First-principles data

RPBE predicts that lattice diffusion of W in Cu (remark: the same calculation in r2SCAN missed its lab check) has an activation energy for migration of the W–vacancy pair on Cu sites of 1.14 eV.